DFT results

According to PBEsol ΔSCF on r²SCAN+rVV10 geometries, a surface Ni atom (bonded to 4 Si, and to Cl of the adsorbate; 0.1 Å above the adsorbate-free surface's top heavy atom) beside reacted BCl3 (split into BCl2 (on Ni and Si) and Cl (on Si)) on clean NiSi(010) (Pnma setting, b the shortest axis) (at a coverage of 0.89/nm²) (remark: its lab check passed, but had no case like this; the thin slab distorts; the surface is metastable, as it has a lower form; other products may be lower) has a Ni 2p3/2 core-level shift with respect to the substrate line of -0.94 eV.